Simulation summary

Q: What does EAM (force field) give for Zr3PdNiCuAl3 (P-6) (remark: doubtful: it relaxed to a cell whose proportions differ from the given one's by over 8%; without LO-TO splitting)?
A: The top optical phonon is 334 cm-1.